Computed values

We ran DD-PBE0 on HSE06 geometries on the magnesium-vacancy pair (Mg_B–Va_B) in c-BN (charge -1, spin 1/2, about C1 symmetry, nucleus: B with 4 N at 1.53 to 1.58 Å, 1.53 Å from the atom with the most spin) (remark: the ground state is unsure) and found that its ¹¹B isotropic HFCC is -16.4 MHz, its dipolar hyperfine coupling T of ¹¹B (A∥ = a_iso + 2T) is 2.94 MHz, its nuclear quadrupole coupling constant of ¹¹B is -0.38 MHz and its Voronoi spin population of the atom is -0.003 electrons.